Compound  Symmetry  System  Theory  Remark  Result
rhombohedral Bi1 Pt1 Sb1  R3  Sb-site Pb (site 2 of 2), on 1 of 8 sublattice sites  TPSS  doubtful: it includes the strain energy of another functional's geometry  substitution energy E_sub 0.66 eV
hexagonal C1 S1 Tl2 V1(112̄0)  P6̄m2  5.1-Å-thick slab  LDA  doubtful  maximum spin magnetic moment on a single atom 0.894 μ_B
Ni4Al3In  Im-3m  -  LDA  -  density of states N(E) averaged over approximately EF ± 0.4 eV 0.453 states/eV per atom
rhombohedral bismuth ferrite  R3c  Bi-site Pb, on 1 of 6 sublattice sites  revPBE  -  total spin magnetic moment of the cell 1 μ_B; maximum spin magnetic moment on a single atom 3.754 μ_B
hexagonal Ge1 Si1 W2(112̄0)  P6̄m2  7.8-Å-thick slab  PBEsol  -  calculated bandgap 0.00 eV
Ru  Fm-3m  Al substituting for Ru, 1 in 27  PBEsol  -  density of states N(E) averaged over approximately EF ± 0.4 eV 1.071 states/eV per atom
tetragonal Ir1 La1 Si3  I4mm  Ir-site Ag, on 1 of 5 sublattice sites  r2SCAN  -  density of states N(E) averaged over approximately EF ± 0.4 eV 0.308 states/eV per atom
orthorhombic Cu2GeSe3  Imm2  (010) surface, 5.9 Å film  PET-MAD-S 1.6 (machine-learned potential)  -  surface formation energy 0.31 J/m2
monoclinic Ge3 Ni4 Si1  Pm  -  PBE  -  mean atomic volume 13.4 Å³/atom
copper (Cu)  -  Li on a lattice site, on 1 of 27 sublattice sites  PBEsol  doubtful: it includes the strain energy of another functional's geometry  substitution energy E_sub -0.07 eV
HfNbC2  P4/mmm  (110) surface, 9.1 Å film  RPBE  -  work function Φ 3.34 eV
monoclinic Al2 As2 Ga3 P1 Sb2  Cm  -  r2SCAN  doubtful: it includes the strain energy of another functional's geometry  mixing enthalpy with respect to Cm Ga₃Al₂PAs₄ and Cm Ga₃Al₂PSb₄ 15.58 meV per atom